Simulation summary

[RPBE on rescaled r²SCAN geometries] titanium disilicide (space group Fddd, No. 70), free-standing (010) slab, 0.41 nm thick,, 6-atomic-layer slab, Si termination on both sides, each truncated 0.72 Å above the underlying Ti layer, current in the [10-1] direction at 300 K, axes chosen so that a < b < c (remark: not checked against measurements; partly reconstructed from the ideal cut; very sensitive to the Fermi level): ballistic conductance per unit width at E − E_F = -0.2 eV = 2.31 G₀/nm, ballistic conductance per unit width at E − E_F = -0.1 eV = 2.10 G₀/nm, ballistic conductance per unit width at E − E_F = +0.1 eV = 0.996 G₀/nm, ballistic conductance per unit width at E − E_F = +0.2 eV = 1.31 G₀/nm